Simulation summary

* C15 TiCr2, In_Ti center, substituted fraction x = 1/8: LAK density of states within about 0.4 eV of the Fermi energy 0.690 states/eV per atom
* Fe3Ga [Pm-3n, No. 223], Co_Fe center, substituted fraction x = 1/24: DFT-PBEsol density of states within about 0.4 eV of the Fermi energy 0.736 states/eV per atom, spin polarization near the Fermi level -9.55 %, net spin magnetisation per cell 50.6 Bohr magnetons, largest single-site spin moment (m_max) 2.284 Bohr magnetons
* Pd8Zn2Se [P4/mmm, No. 123], V_Se^{×} center, simulation box of 44 atoms: DFT-PBEsol density of states within about 0.4 eV of the Fermi energy 0.770 states/eV per atom
* ZrTi4NbN6 [P2/m, No. 10]: DFT-PBEsol density of states within about 0.4 eV of the Fermi energy 0.444 states/eV per atom
* YAuSi [P31m, No. 157], V_Y^{×} center, simulation box of 27 atoms: r2SCAN+D3(BJ)+SOC density of states within about 0.4 eV of the Fermi energy 0.329 states/eV per atom
* HfTaSe2Te2 [C2/m]: r2SCAN+D3(BJ) density of states within about 0.4 eV of the Fermi energy 0.438 states/eV per atom
* Hf2GaC [P63/mmc, No. 194], Zn_Ga center, substituted fraction x = 1/8: DFT-PBEsol density of states within about 0.4 eV of the Fermi energy 0.378 states/eV per atom
* Tl2CuNiF6 [P4/mmm, No. 123], Pb_Tl center, substituted fraction x = 1/6: DFT-HSE06 (remark: not the ground state) density of states within about 0.4 eV of the Fermi energy 0.051 states/eV per atom, spin polarization near the Fermi level -100 %, net spin magnetisation per cell 8 Bohr magnetons, largest single-site spin moment (m_max) 1.806 Bohr magnetons
* BaSr2Mg [C2/m], Mn substituting for Mg, 1 in 8: DFT-PBEsol density of states within about 0.4 eV of the Fermi energy 1.191 states/eV per atom, spin polarization near the Fermi level -3.55 %, net spin magnetisation per cell 4.118 Bohr magnetons, largest single-site spin moment (m_max) 4.374 Bohr magnetons
* Au16Al7Ge [Cmmm], middle pair: DFT (LDA) density of states within about 0.4 eV of the Fermi energy 0.241 states/eV per atom
* RuCo2AlC [P4/mmm, No. 123]: HSE12s density of states within about 0.4 eV of the Fermi energy 0.267 states/eV per atom, spin polarization near the Fermi level 4.49 %, largest single-site spin moment (m_max) 1.852 Bohr magnetons
* HfZrAg2 [P4mm, No. 99], Nb_Zr center, x_Nb = 25%: DFT-r2SCAN density of states within about 0.4 eV of the Fermi energy 0.507 states/eV per atom
* face-centered cubic rhodium metal: HISS density of states within about 0.4 eV of the Fermi energy 0.855 states/eV per atom
* cubic perovskite BaFeO3, Ga_Fe center, substituted fraction x = 1/7: DFT-PBEsol density of states within about 0.4 eV of the Fermi energy 0.219 states/eV per atom, spin polarization near the Fermi level -14.93 %, net spin magnetisation per cell 21.81 Bohr magnetons, largest single-site spin moment (m_max) 2.761 Bohr magnetons
* iron(II) molybdate [F-43m, No. 216], W_Mo center, substituted fraction x = 1/4: vdW-DF-C09 density of states within about 0.4 eV of the Fermi energy 0.385 states/eV per atom, spin polarization near the Fermi level -100 %, net spin magnetisation per cell 16 Bohr magnetons, largest single-site spin moment (m_max) 3.498 Bohr magnetons
* PdAuSn4 [P4/mmm], Ga substituting for Sn, 1 in 16: DFT-PBEsol density of states within about 0.4 eV of the Fermi energy 0.419 states/eV per atom
* Au5Ga2Ge2 [C2/m], Cd substituting for Ga, 1 in 6: DFT-r2SCAN density of states within about 0.4 eV of the Fermi energy 0.332 states/eV per atom
* Ta4FeZn [P4/mcc, No. 124], Fe_Zn^{×} center, simulation box of 24 atoms: HSE12s density of states within about 0.4 eV of the Fermi energy 0.753 states/eV per atom
* NaSi3Ge3 [Cmc21]: HSE03 density of states within about 0.4 eV of the Fermi energy 0.221 states/eV per atom
* Ni2AgIn [P-6m2]: r2SCAN+SOC density of states within about 0.4 eV of the Fermi energy 0.927 states/eV per atom
* TaNbAsP [Cm, No. 8]: r2SCAN+rVV10 density of states within about 0.4 eV of the Fermi energy 0.200 states/eV per atom
* Zr4O4Te3S [Cm, No. 8]: r2SCAN+D3(BJ) density of states within about 0.4 eV of the Fermi energy 0.194 states/eV per atom, E_mix (ref. ZrOTe and ZrOS, both P63mc) 25.52 meV per atom
* Ru2Co3Ni5 [P3m1, No. 156], Ir_Co center (site 2 of 3), x_Ir = 16.7%: DFT-r2SCAN density of states within about 0.4 eV of the Fermi energy 1.143 states/eV per atom, spin polarization near the Fermi level -38.00 %, net spin magnetisation per cell 15.04 Bohr magnetons, largest single-site spin moment (m_max) 1.970 Bohr magnetons
* Mg2Ni3Si Laves phase, Ni_Si^{×} center, simulation box of 24 atoms: BLYP density of states within about 0.4 eV of the Fermi energy 0.608 states/eV per atom
* MnAu14Ge [Amm2], neutral Au vacancy (site 7 of 7), 32-atom cell: DFT-r2SCAN density of states within about 0.4 eV of the Fermi energy 0.335 states/eV per atom, spin polarization near the Fermi level -6.06 %, net spin magnetisation per cell 8.655 Bohr magnetons, largest single-site spin moment (m_max) 4.389 Bohr magnetons
* Ag3Al4 [R3m, No. 160], Si_Al center (site 4 of 4), substituted fraction x = 1/16: DFT-PBEsol (remark: doubtful) density of states within about 0.4 eV of the Fermi energy 0.306 states/eV per atom
* NiHfP2 [P4/nmm, No. 129]: rVV10 (remark: doubtful: the average over energy may be far from the value at the Fermi level itself, and can even change the other way) density of states within about 0.4 eV of the Fermi energy 0.512 states/eV per atom
* Co2AlSi2 [P-3m1, No. 164], Na_Si center, x_Na = 25%: TM density of states within about 0.4 eV of the Fermi energy 0.647 states/eV per atom
* TiGa [P-1, No. 2], H_i^{×} center, simulation box of 32 atoms: DFT-HSE06 density of states within about 0.4 eV of the Fermi energy 0.511 states/eV per atom
* ε-FeSi-type nickel monosilicide, Au_Si center, substituted fraction x = 1/16: AM05 density of states within about 0.4 eV of the Fermi energy 0.333 states/eV per atom
* YSnSe2O [P4/nmm, No. 129], V_Se^{×} center (4-fold site), simulation box of 30 atoms: r2SCAN+D3(BJ) density of states within about 0.4 eV of the Fermi energy 0.145 states/eV per atom
* HfNb2Si2C5 [Cm], Fe substituting for Nb (site 2 of 2), 1 in 6: SCAN+rVV10 density of states within about 0.4 eV of the Fermi energy 0.261 states/eV per atom, spin polarization near the Fermi level -13.96 %, net spin magnetisation per cell 4.141 Bohr magnetons, largest single-site spin moment (m_max) 3.172 Bohr magnetons